First-principles data

low-density amorphous InGaZnO4 (5.24 g/cm³), O atom (bonded to 2 In, 1 Ga and 1 Zn; 3.63 Å from the defect) at interstitial H (charge -1; as H on metal; nearest metals In at 1.8 Å, In at 2.8 Å, Ga at 3.0 Å, Zn at 3.2 Å and In at 3.3 Å) | DFT (r2SCAN) (remark: not checked against measurements; a learned potential made the glass; usually not the lowest form at this charge; includes a lasting rearrangement of the glass; without the cell's charged background, about 0.2 eV higher per unit of positive charge; with the core hole its sign may differ) | O 1s binding energy shift in the initial-state approximation, relative to the O mean in the pristine film 0.26 eV | O 1s binding energy shift in the initial-state approximation, relative to the same atom without the defect 0.09 eV